Calculations on NiCo₃Si₄ (R3) (at 8 GPa) with GFN1-xTB (tight binding) yield an atomic volume of 11.2 Å³/atom.
With DFT-PBEsol, we obtain for a sheet of CrOCl an orientationally averaged effective hole mass (harmonic average) of 0.594 mₑ and a maximum local spin moment of 2.375 μB.
Calculations on SnGe₂Te₃ (Immm) with DFT-PBEsol yield a formation energy of -0.14 eV atom⁻¹.
Calculations on SiGe (Cm) with PET-OMat-S (machine-learned potential) yield a formation energy of 0.02 eV atom⁻¹.
With DFT (LDA), we obtain for MoWO₄ (Pnc2) (on the lattice of WTiO4) a DOS within ~0.4 eV of E_F of 0.400 states/eV per atom.
As measured, SiC (cubic, F-43m) has a smallest direct gap of 6.0 eV (300 K). Calculations on 2H-SiC (P6₃mc) with MS2 yield a computed lowest direct bandgap of 4.389 eV.
Calculations on Ni₂PtRuGe₄ (Pm) (+2.4% biaxial strain in the (001) plane) with DFT-r2SCAN yield a computed bandgap energy of 0.00 eV.
With DFT-PBEsol, we obtain for CrReO6 (P4mm) (on the lattice of CrMoO6) a DOS within ~0.2 eV of E_F of 0.334 states/eV per atom, a spin polarization near the Fermi level of 16.99 % and a maximum local spin moment of 0.143 μB.